Calculated properties

Q: What does SCAN+rVV10 give for the neutral Te self-interstitial in Sc$_8$As$_3$Te$_3$Se (R$\bar{3}$m) (pure-element reservoirs, 30-atom supercell) (remark: doubtful: it includes the strain energy of another functional's geometry)?
A: The formation energy E$_f$ is -3.53 eV.

Task: estimate the HISS result for a (110) slab of FeCoNi$_3$ (I4mm) (5.2 Å slab).
Answer: calculated band gap E$_g$ 0.00 eV

Q: What does rVV10 give for LiTlZnSe$_2$ (P3m1)?
A: The compression modulus is 36 GPa.

Task: estimate the r2SCAN+SOC result for a (0001) slab of Nb$_2$W$_5$ (R$\bar{3}$m) (12.9 Å slab).
Answer: vacuum work function 4.26 eV

Q: What does r2SCAN+SOC give for a neutral Cu-on-Ta antisite in TaCu4Zn5 (P4/mmm) (40-atom cell, from the pure elements) (remark: doubtful: it includes the strain energy of another functional's geometry)?
A: The formation energy E$_f$ is 0.74 eV.

Q: What does r2SCAN+rVV10 give for a neutral S-on-Te antisite (site 2 of 2) in WMo3S4Te4 (P-6m2) (48-atom cell)?
A: The mean outward displacement of first-shell atoms from the defect site is -0.055 Å and the greatest distance moved by any host atom is 0.056 Å.

Task: estimate the r2SCAN result for a neutral B interstitial in Ba3Mg4Au4 (Immm) (33-atom cell).
Answer: DOS near E$_F$ (about ±0.4 eV) 0.537 states/eV per atom

Task: estimate the r2SCAN result for RhPt$_3$ (Fmmm).
Answer: a-axis length 5.520 Å, unit-cell edge length b 5.527 Å, lattice parameter c 7.812 Å, crystallographic density D$_x$ 19.18 g/cm3, mean nearest-neighbour distance 2.760 Å and average distance from Pt to its 12 nearest neighbors 2.762 Å

Q: What does HSE06 give for a neutral W-on-Ta antisite (site 1 of 3) in Ta$_6$WC$_7$ (C2/m) (simulation box of 56 atoms)?
A: The DOS near E$_F$ (about ±0.4 eV) is 0.276 states/eV per atom.

Q: What does r2SCAN give for a (100) slab of SrPdAuSn$_2$ (P4/nmm) (9.3 Å slab)?
A: The DOS near E$_F$ (about ±0.2 eV) is 0.529 states/eV per atom.

Task: estimate the PBEsol result for a neutral missing Ag atom (next to 8 Ag and 4 Pd) in Pd$_2$Ag$_5$ (P$\bar{1}$) (28-atom host supercell, Ag-rich regime).
Answer: formation energy E$_f$ 1.28 eV

Q: What does vdW-DF3-opt1 give for Y$_8$SiSe$_3$S$_4$ (R$\bar{3}$m)?
A: The DOS near E$_F$ (about ±0.4 eV) is 0.383 states/eV per atom.

Q: What does r2SCAN+rVV10 give for a (100) slab of Rh$_2$PdSn (I4/mmm) (4.1 Å slab)?
A: The DOS near E$_F$ (about ±0.2 eV) is 1.608 states/eV per atom.

Q: What does PET-OMAD-S (machine-learned potential) give for a neutral missing Au atom (site 4 of 5) in Pd$_3$Au$_{12}$In (P4/mmm) (pure-element reservoirs, 32-atom supercell)?
A: The formation energy E$_f$ is 1.07 eV.

Q: What does r2SCAN give for a (110) slab of CoCr$_2$Se$_4$ (C2/m) (3.4 Å slab)?
A: The vacuum work function is 5.01 eV.

Q: What does MS-PBEl give for a free-standing 2D crystal of ZrS$_3$ (P2$_1$/m) (2L)?
A: The ionisation energy is 6.08 eV.

Task: estimate the HSE06 result for TaNbPd$_6$ (P$\bar{6}$m2).
Answer: shear sound speed (polycrystalline) 2.726 km s⁻¹ and Θ$_D$ (elastic) 367.0 K

Task: estimate the PET-MAD-S 1.6 (machine-learned potential) result for a N-for-Se substitution (site 1 of 2) in Pt$_3$S$_2$Se$_2$Te$_2$ (P3m1) (on 1 of 8 sublattice sites) (remark: doubtful: it includes the strain energy of another functional's geometry).
Answer: substitution energy 3.67 eV

Q: What does rVV10 give for a neutral Zr vacancy (site 3 of 3) in Zr3S4Te2 (P3m1) (36-atom cell) (remark: doubtful: the cell, or its vacuum, may be too small for this result)?
A: The DOS near E$_F$ (about ±0.4 eV) is 0.289 states/eV per atom.

Q: What does LDA give for a (110) slab of FeCo$_4$Al$_3$ (P4/mmm) (10.0 Å slab)?
A: The DOS near E$_F$ (about ±0.2 eV) is 0.635 states/eV per atom, the spin polarization P close to the Fermi level is -13.12 % and the maximum spin magnetic moment on a single atom is 2.845 Bohr magnetons.

Task: estimate the PBEsol result for a (11$\bar{2}$0) slab of FeCo$_3$Ni$_2$ (P3m1) (6.1 Å slab).
Answer: vacuum work function 4.50 eV

Q: What does r2SCAN+D3(BJ) give for the (100) surface of GeO2 (Pna21) (5.2 Å film)?
A: The conduction band minimum below the vacuum level is 4.28 eV.

Q: What does r2SCAN+D3(BJ) give for a (010) slab of Ti$_6$TaIn$_5$ (Cmmm) (19.7 Å slab)?
A: The surface energy is 1.67 J m-2.

Q: What does PET-OMAD-S (machine-learned potential) give for CaAs$_2$ (Pnma) (remark: without LO-TO splitting)?
A: The highest Γ-point phonon frequency is 235 1/cm.